C substituting for Sn in α-Sn (Fd-3m) (1 in 32) was studied in r2SCAN, where its lattice parameter a equals 6.467 Å, its average bond length at the dopant site (4 nearest neighbors) equals 2.296 Å and its relative change in volume per atom equals -4.494 %.
Within r2SCAN, Te substituting for Sb (site 3 of 4) in In5GaSb6 (Pmm2) (1 in 12) is found to have a lattice parameter a of 4.587 Å, a lattice parameter b of 13.94 Å, a cell parameter along the c axis of 6.502 Å, an average bond length at the dopant site (4 nearest neighbors) of 2.949 Å and a relative change in volume per atom of 1.598 %.
Within r2SCAN, Ga substituting for Ge (site 4 of 4) in Sn5Ge7 (P-4m2) (1 in 14) is found to have a lattice parameter a of 4.253 Å, a cell parameter along the c axis of 18.41 Å, an average bond length at the dopant site (4 nearest neighbors) of 2.612 Å and a relative change in volume per atom of -0.216 %.
KGeF3 (P2_1/m) was studied in HSE06, where its lattice parameter a equals 4.684 Å, its lattice parameter b equals 5.647 Å, its cell parameter along the c axis equals 7.493 Å, its theoretical density equals 2.848 g/cm^3, its avg. NN distance rNN equals 2.021 Å and its β (conventional cell) equals 96.98 deg.
Measurements on Fe3Sn (P63/mmc) find a = 5.458, c = 4.361 Å (Ni3Sn type (D0_19), X-ray diffraction). the Fe-Sn compound Fe3Sn (P6_3/mmc) was studied in PBEsol, where its lattice parameter a equals 5.350 Å and its cell parameter along the c axis equals 4.255 Å.
As measured, Ni2B (I4/mcm) has a density of 8.03 g/cm³ (X-ray). Within r2SCAN, Ni2B (Fm-3m) is found to have a lattice parameter a of 4.816 Å, a theoretical density of 7.622 g/cm^3, an avg. NN distance rNN of 2.085 Å and a shortest nearest-neighbor distance of 2.085 Å.
Within r2SCAN, C-site Ge (site 2 of 4) in tantalum niobium carbide Ta4Nb3C7 (R-3m) (3.57% Ge-doped) is found to have a lattice parameter a of 3.181 Å, a cell parameter along the c axis of 54.62 Å, an average bond length at the dopant site (6 nearest neighbors) of 2.452 Å and a relative change in volume per atom of 2.009 %.
Ga3In4P6As (Imm2) was studied in r2SCAN, where its lattice parameter a equals 4.051 Å, its lattice parameter b equals 4.051 Å and its cell parameter along the c axis equals 40.41 Å.